DFT results

wolframite-type gallium tantalate (No. 13) | RS-DDH | calculated smallest direct gap: 5.622 eV | median energy of optical transitions: 10.62 eV
hexagonal NaBaAs (No. 189) | PBEsol | calculated smallest direct gap: 0.668 eV
orthorhombic Sn2Pb2GeSTe4 (No. 44), under biaxial strain of +1% in the (001) plane | HSE06@PBE | calculated smallest direct gap: 0.976 eV
tetragonal Na2Mg2AsP (No. 115), keeping the Na2Cd2AsP lattice | PBEsol+D3 | calculated smallest direct gap: 1.081 eV
trigonal Hg2Zn4SeTe5 (No. 156) | r2SCAN (remark: doubtful: the gap is so narrow that the bands may be crossed or inverted) | calculated smallest direct gap: 0.075 eV
monoclinic Pb7STe6 (No. 12) | N12-SX | calculated smallest direct gap: 1.125 eV
C18H10I2N2O4 (P21/c) | SCAN+rVV10 (remark: doubtful: it relaxed to a cell whose proportions differ from the given one's by over 8%) | calculated smallest direct gap: 0.258 eV
orthorhombic CaGa2Se2Te2 (No. 66), +3.6% equibiaxial strain in (001), other strain components zero | B3LYP | calculated smallest direct gap: 2.231 eV
monoclinic Sn3Si2GeN8 (No. 8), external pressure of 2.5 GPa | evGW0@PBEsol | calculated smallest direct gap: 2.218 eV
tetragonal CaPbSn2O6 (No. 123) | PBEsol | calculated smallest direct gap: 2.507 eV
monoclinic Sc3CrN4 (No. 13) | r2SCAN | calculated smallest direct gap: 1.081 eV
C6F15P (R-3) | MGGAC | calculated smallest direct gap: 5.796 eV
C6H12O6Re2S2 (P-1), at 4 GPa | DD-PBE0 | calculated smallest direct gap: 3.974 eV
rhombohedral LiYTi2O6 (No. 146), +0.5% uniaxial deformation along [11-20] | HSE06 | calculated smallest direct gap: 4.866 eV | E(ε) − E(0): 0.084 meV atom⁻¹ | uniaxial tensile stress (negative in compression): 0.823 GPa
tetragonal Ba3PbS4 (No. 123) | HSE06 | calculated smallest direct gap: 2.124 eV
tetragonal In4Al2Sb3As3 (No. 115), under biaxial strain of +2.4% in the (001) plane | TASK | calculated smallest direct gap: 0.646 eV